r2SCAN+rVV10 gives SnY3Te2 in Immm a DOS at the Fermi level (SOC included) of 0.31 per eV per atom.
DFT (r2SCAN) predicts that Ga4Sr5Ba in C2/m has an E_f of -0.30 eV/atom.
DFT (r2SCAN) gives Rh4Pd3LaO12 in Im-3 a distance between the nearest palladium and oxygen atoms of 2.00 Å, a distance between the nearest rhodium and oxygen atoms of 2.02 Å and a distance between the nearest lanthanum and oxygen atoms of 2.63 Å.
DFT (r2SCAN) gives PtPdFe4 in F-43m a rigidity modulus of 89.7 GPa, a Young's modulus (Y) of 232 GPa, a Poisson's ratio σ of 0.30, a theoretical density of 11.2 g/cc, a K of 190 GPa and an A^U of 0.55.
DFT (r2SCAN) gives PdRh4Ta5 in P4/mmm a volume per atom of 15.7 A^3/atom.
r2SCAN+rVV10 gives Hg2TeO3 in Pma2 an effective mass of holes in the c direction of 0.48 m_0, a hole effective mass along the a axis of 0.85 m_0 and a b-axis hole effective mass of 3.9 m_0.
DFT (r2SCAN) gives InAg3Ca4 in Pmm2 a bulk resistivity times mean free path along the axis where the product is largest of 28.5 ×10⁻¹⁶ Ω m².
DFT (r2SCAN) predicts that InSrRbO3 in Cmcm has a volume per atom of 18.8 A^3/atom.
DFT (r2SCAN) predicts that Cu2AgAl2 in P4/mbm has a DOS at the Fermi level of 0.22 per eV per atom.
r2SCAN+rVV10 shifted to the HSE06 gap gives HgCs2Br2F2 in I4/mmm an ordinary-ray index of refraction at a wavelength of 589 nm of 1.75 and a n_c(589 nm) of 1.93.
DFT (r2SCAN) predicts that Au3SrGe in I4mm has a strontium electric field gradient (V_zz) of -1.77 ×10²¹ V/m², an asymmetry parameter of the electric field gradient at Sr of 0.00, a magnitude of the Sr quadrupole coupling constant of 13.0 MHz, a highest Sr NQR frequency of 2.17 MHz, a germanium electric field gradient (V_zz) of 0.86 ×10²¹ V/m² and an asymmetry parameter of the electric field gradient at Ge of 0.00.
DFT (r2SCAN) predicts that AuLa3C in C2/m has a theoretical band gap with SOC of 0.00 eV.